Simulation summary

At the r²SCAN level, BaPdO3 (space group R-3m) shows a calculated band gap of 0.70 eV.

According to r²SCAN, Y4AgC2 (space group Cmcm) has a calculated band gap of 0.00 eV.

At the HSE06 level, AgTi2Te4 (space group P-1) shows a calculated band gap of 0.10 eV.

According to HSE06, Pb3Se2Cl2 (space group C2/m) has a calculated band gap of 1.80 eV.

According to HSE06, CrVO$_3$ (space group P1, no. 1) has a calculated band gap of 2.15 eV.

At the r2SCAN+rVV10 level, RbCdSnCl$_5$ (space group C2/c, no. 15) shows a calculated band gap of 2.82 eV.

According to HSE06, BaRh(BO3)2 (space group R-3) has a calculated band gap of 1.61 eV.

At the HSE06 level, Rb$_2$PtAs$_2$ (space group Cmcm, no. 63) shows a calculated band gap of 1.18 eV.